Computed values

Zr<sub>5</sub>TaC<sub>6</sub> (C2/m), (131)-oriented surface by DFT (r2SCAN) => work function 3.67 eV
La<sub>6</sub>Sn<sub>3</sub>O<sub>2</sub> (Cmmm), (011)-oriented surface by DFT (r2SCAN) => work function 3.07 eV
Zr<sub>2</sub>Ti<sub>3</sub>Si<sub>4</sub> (P2<sub>1</sub>/c), (20-1)-oriented surface by DFT (r2SCAN) => work function 4.03 eV
ZrCuSn (Pnma), (101)-oriented surface by DFT (r2SCAN) => work function 4.39 eV
BiIn<sub>2</sub>Te<sub>3</sub> (Immm), (010)-oriented surface by RPBE => work function 4.23 eV
Ir<sub>2</sub>Si (Pnma), (111)-oriented surface by DFT (LDA) => work function 5.30 eV
HfVIr (Cmcm), (112)-oriented surface by DFT (r2SCAN) => work function 3.95 eV
Ti<sub>3</sub>IrN (Cmcm), (011)-oriented surface by DFT-PBEsol => work function 3.93 eV
TaGa (P4/mmm), (101)-oriented surface by DFT (r2SCAN) => work function 4.72 eV
thorium dicarbide (I4/mmm), (310)-oriented surface by r²SCAN+rVV10 => work function 2.36 eV [lab value: ThC2 (C2/c): work function = 3.5 eV (Richardson constant about 550 A/cm2K2)]
ZrAu<sub>3</sub> (Pmmn), (021)-oriented surface by r²SCAN+rVV10 => work function 4.58 eV
Ni<sub>5</sub>Si<sub>3</sub> (P6<sub>3</sub>/mcm), (0001)-oriented surface, without spin polarization by DFT (r2SCAN) => work function 4.33 eV
Zr<sub>3</sub>Nb<sub>2</sub>Ga<sub>3</sub> (P6<sub>3</sub>/mcm), (10-11)-oriented surface by DFT (r2SCAN) => work function 3.54 eV
Nb5Ge4 (Pnma), (121) surface by DFT (r2SCAN) => work function 4.39 eV
Sc2Ta2C3 (C2/m), (20-1) surface by DFT (r2SCAN) => work function 3.22 eV
Zr<sub>3</sub>Fe<sub>4</sub>Si<sub>4</sub> (Immm), (121)-oriented surface by DFT (r2SCAN) => work function 4.20 eV
Fe<sub>2</sub>Co (I4/mmm), (102)-oriented surface by DFT (r2SCAN) => work function 4.46 eV
CrNiRh<sub>2</sub> (P4/mmm), (111)-oriented surface by DFT (r2SCAN) => work function 4.77 eV
AlTi<sub>2</sub>V<sub>2</sub>N<sub>3</sub> (P6<sub>3</sub>/mmc), (10-10)-oriented surface by DFT (r2SCAN) => work function 3.47 eV
W<sub>7</sub>Mo (R-3m), (01-15)-oriented surface by DFT-PBEsol => work function 4.34 eV
L10 CoPd, (100)-oriented surface by DFT (r2SCAN) => work function 4.57 eV
Fe<sub>13</sub>Ge<sub>2</sub> (P-1), (11-2)-oriented surface by DFT (r2SCAN) => work function 4.69 eV
Mn5Fe5Si6 (Amm2), (010) surface by DFT (r2SCAN) => work function 4.89 eV
Hf<sub>3</sub>TaRu<sub>4</sub> (P4/mmm), (214)-oriented surface by DFT (r2SCAN) => work function 3.63 eV